{"formula": "CaIn5", "sg": "Cmmm", "xc": "r2SCAN", "plasma energy [eV]": 6.18, "rms Fermi velocity ⟨v_F²⟩^(1/2) [×10⁵ m/s]": 9.85, "resistivity–mean free path product (ρλ) [×10⁻¹⁶ Ω m²]": 13.6, "lowest Drude plasma frequency [eV]": 5.04, "highest plasma frequency ωp in any direction [eV]": 6.77, "product of resistivity and electron mean free path along the most favourable axis [×10⁻¹⁶ Ω m²]": 12.0}
{"formula": "Au₃Pd₂Mg₃", "sg": "Pmmm", "xc": "r2SCAN", "plasma energy [eV]": 6.29, "rms Fermi velocity ⟨v_F²⟩^(1/2) [×10⁵ m/s]": 8.71, "resistivity–mean free path product (ρλ) [×10⁻¹⁶ Ω m²]": 12.0, "lowest Drude plasma frequency [eV]": 5.59, "highest plasma frequency ωp in any direction [eV]": 7.08, "product of resistivity and electron mean free path along the most favourable axis [×10⁻¹⁶ Ω m²]": 10.3}
{"formula": "Sn₅Ga₃", "sg": "Cmmm", "xc": "r2SCAN", "plasma energy [eV]": 9.69, "rms Fermi velocity ⟨v_F²⟩^(1/2) [×10⁵ m/s]": 13.5, "resistivity–mean free path product (ρλ) [×10⁻¹⁶ Ω m²]": 7.46, "lowest Drude plasma frequency [eV]": 9.35, "highest plasma frequency ωp in any direction [eV]": 10.03, "product of resistivity and electron mean free path along the most favourable axis [×10⁻¹⁶ Ω m²]": 7.06}
{"formula": "Sn₄Cu₄Y₃", "sg": "Immm", "xc": "r2SCAN", "plasma energy [eV]": 3.15, "rms Fermi velocity ⟨v_F²⟩^(1/2) [×10⁵ m/s]": 6.45, "resistivity–mean free path product (ρλ) [×10⁻¹⁶ Ω m²]": 33.8, "lowest Drude plasma frequency [eV]": 2.50, "highest plasma frequency ωp in any direction [eV]": 3.81, "product of resistivity and electron mean free path along the most favourable axis [×10⁻¹⁶ Ω m²]": 24.3}